aqueous conversion of [Ga(C8H4O4)(H2O)4]⁺ (octahedral, singlet, ligand bound by 2 carboxyl O) to [Ga(C8H5O4)(OH)(H2O)4]⁺ (octahedral, singlet, ligand bound by 1 carboxyl O, protonated at carboxyl O), balanced by liquid water; ligand, in any protonation state: phthalate / r²SCAN-D4/SMD//B3LYP-D4 with no outer waters (remark: not checked against measurements) / standard-state Gibbs free energy change (25 °C) 0.1 kJ mol⁻¹
aqueous conversion of [BaCl(H2O)7]⁺ (dodecahedral, singlet) to [BaCl(H2O)8]⁺ (capped square antiprismatic, singlet), atom balance closed with H2O(liq) / ωB97M-V/SMD//B3LYP-D4 with 12 explicit outer waters and a learned potential's vibrations (remark: not checked against measurements; unsure by about 10 kJ/mol; a structure keeps a stray imaginary mode) / standard-state Gibbs free energy change (25 °C) 5.0 kJ mol⁻¹
aqueous conversion of [WO(C2H3O2)(OH)2(H2O)2] (distorted octahedral, doublet, ligand bound by 1 carboxyl O) to [WO(C2H3O2)(OH)2(H2O)] (trigonal bipyramidal, doublet, ligand bound by 1 carboxyl O), balanced by liquid water; ligand, in any protonation state: acetate / ωB97M-V/SMD//B3LYP-D4 with no outer waters (remark: not checked against measurements) / standard-state Gibbs free energy change (25 °C) 13.8 kJ mol⁻¹
the aqueous conversion of [Cu(C6H8N3O2)(H2O)] (trigonal planar, singlet, ligand bound by 1 amine N and 1 ring N, protonated at ring N) to [Cu(C6H8N3O2)(H2O)] (T-shaped, singlet, ligand bound by 1 amine N and 1 ring N, protonated at ring N), ligand, in any protonation state: L-histidinate / ωB97M-V/SMD//B3LYP-D4 with 12 explicit outer waters and a learned potential's vibrations (remark: not checked against measurements; unsure by about 10 kJ/mol) / standard-state Gibbs free energy change (25 °C) 5.0 kJ mol⁻¹
aqueous conversion of [Ca(C2H3O2)(OH)(H2O)4] (distorted capped octahedral, singlet, ligand bound by 2 carboxyl O) to [Ca(C2H3O2)(OH)(H2O)5] (capped trigonal prismatic, singlet, ligand bound by 1 carboxyl O), balanced by liquid water; ligand, in any protonation state: acetate / ωB97M-V/SMD//B3LYP-D4 with no outer waters (remark: not checked against measurements) / standard-state Gibbs free energy change (25 °C) 7.4 kJ mol⁻¹
the aqueous conversion of [Ca(C4H5O6)(H2O)7]⁺ (square antiprismatic, singlet, ligand bound by 1 carboxyl O, protonated at alcohol O ×2 and carboxyl O) to [Ca(C4H5O6)(H2O)6]⁺ (capped trigonal prismatic, singlet, ligand bound by 1 carboxyl O, protonated at alcohol O ×2 and carboxyl O), balanced by liquid water; ligand, in any protonation state: L-tartrate / PBE0-D3(BJ)/SMD//B3LYP-D4 with no outer waters (remark: not checked against measurements) / standard-state Gibbs free energy change (25 °C) -8.3 kJ mol⁻¹
aqueous conversion of [Hg(NH2OH)2(H2O)2]²⁺ (square planar, singlet, ligand bound by 2 amine N, protonated at O on N ×2) to [Hg(NH2OH)2(H2O)2]²⁺ (seesaw, singlet, ligand bound by 2 amine N, protonated at O on N ×2), ligand, in any protonation state: hydroxylamine / ωB97M-V/SMD//B3LYP-D4 with 12 explicit outer waters and a learned potential's vibrations (remark: not checked against measurements; unsure by about 10 kJ/mol) / standard-state Gibbs free energy change (25 °C) 6.0 kJ mol⁻¹
aqueous conversion of [Bi(NH3)3(H2O)5]³⁺ (distorted dodecahedral, singlet) to [Bi(NH3)3(H2O)3]³⁺ (octahedral, singlet), atom balance closed with H2O(liq) / r²SCAN-D4/SMD//B3LYP-D4 with no outer waters (remark: not checked against measurements) / standard-state Gibbs free energy change (25 °C) -3.0 kJ mol⁻¹
the aqueous conversion of [Ti(C4H4O6)(H2O)4]⁺ (octahedral, doublet, ligand bound by 1 alcohol O and 1 carboxyl O, protonated at alcohol O and carboxyl O) to [Ti(C4H5O6)(OH)(H2O)4]⁺ (octahedral, doublet, ligand bound by 1 carboxyl O, protonated at alcohol O ×2 and carboxyl O), balanced by liquid water; ligand, in any protonation state: L-tartrate / r²SCAN-D4/SMD//B3LYP-D4 with no outer waters (remark: not checked against measurements) / standard-state Gibbs free energy change (25 °C) 23.3 kJ mol⁻¹
aqueous conversion of [Ti(C2H3O2)2(OH)3]⁻ (distorted octahedral, singlet, ligand bound by 3 carboxyl O) to [TiO(C2H3O2)2(OH)]⁻ (octahedral, singlet, ligand bound by 4 carboxyl O), balanced by liquid water; ligand, in any protonation state: acetate / r²SCAN-D4/SMD//B3LYP-D4 with no outer waters (remark: not checked against measurements) / standard-state Gibbs free energy change (25 °C) 5.5 kJ mol⁻¹
the aqueous conversion of [Hf(C2H3O2)2(OH)4]²⁻ (distorted pentagonal bipyramidal, singlet, ligand bound by 3 carboxyl O) to [Hf(C2H3O2)2(OH)4]²⁻ (octahedral, singlet, ligand bound by 2 carboxyl O), ligand, in any protonation state: acetate / r²SCAN-D4/SMD//B3LYP-D4 with no outer waters (remark: not checked against measurements) / standard-state Gibbs free energy change (25 °C) -6.8 kJ mol⁻¹
aqueous conversion of [Zr(C6H12NO3)(OH)(H2O)] (distorted octahedral, singlet, ligand bound by 3 alcohol O and 1 amine N) to [Zr(C6H12NO3)(OH)] (trigonal bipyramidal, singlet, ligand bound by 3 alcohol O and 1 amine N), balanced by liquid water; ligand, in any protonation state: triethanolamine / ωB97M-V/SMD//B3LYP-D4 with no outer waters (remark: not checked against measurements) / standard-state Gibbs free energy change (25 °C) -3.7 kJ mol⁻¹
the aqueous conversion of [GaF3(OH)(H2O)]⁻ (trigonal bipyramidal, singlet) to [GaF3(OH)]⁻ (tetrahedral, singlet), balanced by liquid water / LC-ωPBE-D3(BJ)/SMD//B3LYP-D4 with no outer waters (remark: not checked against measurements) / standard-state Gibbs free energy change (25 °C) -19.1 kJ mol⁻¹
aqueous conversion of [Ti(C7H5O3)(OH)(H2O)3]²⁺ (distorted octahedral, singlet, ligand bound by 1 carboxyl O and 1 phenolic O, protonated at carboxyl O) to [TiO(C7H6O3)(H2O)4]²⁺ (octahedral, singlet, ligand bound by 1 carboxyl O, protonated at carboxyl O and phenolic O), balanced by liquid water; ligand, in any protonation state: salicylate / ωB97M-V/SMD//B3LYP-D4 with no outer waters (remark: not checked against measurements) / standard-state Gibbs free energy change (25 °C) 19.0 kJ mol⁻¹
aqueous conversion of [Ti(C3H5O3)(OH)(H2O)3]²⁺ (octahedral, singlet, ligand bound by 1 alcohol O and 1 carboxyl O, protonated at carboxyl O) to [Ti(C3H5O3)(OH)(H2O)4]²⁺ (octahedral, singlet, ligand bound by 1 alcohol O, protonated at carboxyl O), balanced by liquid water; ligand, in any protonation state: L-lactate / ωB97M-V/SMD//B3LYP-D4 with 12 explicit outer waters and a learned potential's vibrations (remark: not checked against measurements; unsure by about 10 kJ/mol) / standard-state Gibbs free energy change (25 °C) 10.0 kJ mol⁻¹